{"compound": "amorphous SiO2 with 4.1 OH per nm²", "system": "C atom (in a molecule with no bond to the surface; bonded to H, N and C; one of 2 alike) of intact adsorbed pyrrole, coverage 0.69 per nm²", "method": "r2SCAN+rVV10", "remark": "one small patch, and a learned potential made the glass; the surface is metastable, as it has a lower form", "length of the C–H bond [Å]": 1.08, "length of the C–N bond [Å]": 1.36, "d_C-C [Å]": 1.38, "height above the topmost non-hydrogen atom of the adsorbate-free surface [Å]": -0.2}
{"compound": "bare (100)-oriented silicon surface with asymmetric dimers in a primitive (2×2) pattern", "system": "C atom (bonded to 3 H and O; one of 4 alike) of intact adsorbed Ti(OMe)4, coverage 0.85 per nm²", "method": "r2SCAN+rVV10", "length of the C–H bond [Å]": 1.09, "length of the C–O bond [Å]": 1.40, "height above the topmost non-hydrogen atom of the adsorbate-free surface [Å]": 3.3}
{"compound": "0.25 ML O(hcp)/Ru(0001)-(2×2)", "system": "C atom (bonded to H and 2 C, and to Ru of the surface; one of 6 alike) of intact adsorbed benzene, coverage 0.99 per nm²", "method": "r2SCAN+rVV10", "length of the C–H bond [Å]": 1.08, "smallest bond length d(C–C) [Å]": 1.42, "maximum C–C bond length [Å]": 1.44, "C–Ru bond length to the surface [Å]": 2.21, "height above the topmost non-hydrogen atom of the adsorbate-free surface [Å]": 1.2}
{"compound": "Mo(110)-(2×1) with 0.5 ML of O in threefold hollow sites", "system": "C atom (in C3H9Si; bonded to 3 H and Si; one of 3 alike) of reacted SiMe3Cl (split into C3H9Si (on O) and Cl (on Mo)), coverage 0.89 per nm²", "method": "r2SCAN+rVV10", "remark": "other products may be lower", "length of the C–H bond [Å]": 1.09, "length of the C–Si bond [Å]": 1.86, "height above the topmost non-hydrogen atom of the adsorbate-free surface [Å]": 2.4}
{"compound": "hydroxylated monoclinic HfO2(-111) surface (2.3 terminal OH/nm², 2.3 bridging OH/nm²)", "system": "C atom (in C9H17HfN2O3; bonded to H, O and 2 C; one of 2 alike) of the adsorbed product of the step O-Hf(C5H5)(NMe2)2* + O3 → O-Hf(NMe2)2(C5H5O3)* (earlier: HfCp(NMe2)3 binds at O-H and loses NMe2 as HNMe2), coverage 0.76 per nm²", "method": "r2SCAN+rVV10", "remark": "the product may have lower forms", "length of the C–H bond [Å]": 1.09, "length of the C–O bond [Å]": 1.44, "smallest bond length d(C–C) [Å]": 1.51, "maximum C–C bond length [Å]": 1.57, "height above the topmost non-hydrogen atom of the adsorbate-free surface [Å]": 2.6}
{"compound": "bare alpha-Al2O3 (0001)", "system": "C atom (in C4H12NSi; bonded to 2 H, N and C; one of 2 alike) of reacted SiH3(NEt2) (split into C4H12NSi (on Al and O) and H (on Al)), coverage 0.73 per nm²", "method": "r2SCAN+rVV10", "remark": "other products may be lower", "length of the C–H bond [Å]": 1.09, "length of the C–N bond [Å]": 1.50, "d_C-C [Å]": 1.52, "height above the topmost non-hydrogen atom of the adsorbate-free surface [Å]": 2.8}